{"formula": "zinc-blende GaAs", "sg": "F-43m", "case": "vacancy of As next to interstitial H, charge 0, Cs symmetry, local vibrational mode: the highest of 3, mainly a stretch of Ga-H", "xc": "r2SCAN", "remark": "the cell may be too small", "isotope shift of the harmonic wavenumber (D in place of the defect's H) [cm-1]": -518.2, "harmonic H/D wavenumber ratio (D in place of the defect's H)": 1.405}
{"formula": "hafnium oxide (HfO2)", "sg": "Pca21, no. 29", "case": "complex of a Mg-on-Hf substitution and a Si-on-Hf substitution, charge -2, C1 symmetry, local vibrational mode: the 2nd highest of 2, mainly a stretch of O-Si", "xc": "r2SCAN", "remark": "its lab check passed, but had no case like this; the structure may be metastable in r2SCAN; may lie within the host's longitudinal optical band", "isotope shift of the harmonic wavenumber (³⁰Si in place of ²⁸Si at the defect's Si) [cm-1]": -5.1}